PBEsol predicts that a neutral Cd-on-Cu antisite in LaCuCdAs2 [P3m1] (45-atom cell) has a theoretical energy gap between occupied and unoccupied states of 0.000 eV. GAM gives Sn2GeS2Se4 [P3m1] a theoretical energy gap between occupied and unoccupied states of 0.101 eV. DSH predicts that aluminum-site mercury (site 1 of 2) in ordered In0.75Al0.25N [Pm] (1 in 4) (remark: doubtful: the k-mesh, or the interpolation on it, may be too coarse) has a theoretical energy gap between occupied and unoccupied states of 0.000 eV. WC gives pilsenite (Bi4Te3) [R-3m] a theoretical energy gap between occupied and unoccupied states of 0.000 eV. HSE06 predicts that copper-site gold in stannite-type CdCu2GeTe4 (25% Au) has a theoretical energy gap between occupied and unoccupied states of 0.462 eV. LDA predicts that mercury-site gallium in ZnHg2S3 [C2] (25% Ga) has a theoretical energy gap between occupied and unoccupied states of 0.000 eV. PBEsol gives a neutral vacancy on the silicon sublattice (site 3 of 7) in Ge5Si7 [Pm] (24-atom cell) a theoretical energy gap between occupied and unoccupied states of 0.000 eV. BEEF-vdW predicts that bismuth-site magnesium (site 1 of 2) in Bi2MnGeS6 [R3] (1 in 6) (remark: not the ground state; doubtful: the moment doesn't fit the electron count, so bands are partly filled on this k-mesh) has a theoretical energy gap between occupied and unoccupied states of 0.000 eV. HSE06 gives In substituting for Au in LaAuBi [P63/mmc] (1 in 12) a theoretical energy gap between occupied and unoccupied states of 0.000 eV. PBEsol predicts that a neutral vacancy on the lead sublattice in PbSe (lead selenide) [P-3m1] (36-atom cell) has a theoretical energy gap between occupied and unoccupied states of 0.000 eV. rVV10 gives bismuth-site palladium (site 2 of 2) in Bi2SrO4 [C2/m] (25% Pd) (remark: doubtful: the moment doesn't fit the electron count, so bands are partly filled on this k-mesh) a theoretical energy gap between occupied and unoccupied states of 0.000 eV. HSE06+D3(BJ) predicts that tellurium-site antimony in MoSTe [P-6m2] (1 in 8) has a theoretical energy gap between occupied and unoccupied states of 0.000 eV.